First-principles data

With r²SCAN+rVV10, we obtain for the etch step (*Si)(*SiH)2SiH + H2(g) → (*Si)(*SiH)SiH2 + *SiH2 (H2 breaking the Si-Si chain bond) on H-terminated Si(110) (one H per surface Si atom) (in-plane cell area of 1.25 nm²) a ZPE correction to E$_{a}$ (adsorbed state → TS) of 0.00 eV, a ZPE correction to the transition-state energy relative to the separated reactants of 0.04 eV, a change in zero-point energy upon adsorption, before reaction of 0.03 eV and a zero-point vibrational energy (ZPVE) contribution to the reaction energy from isolated reactants to product of 0.16 eV.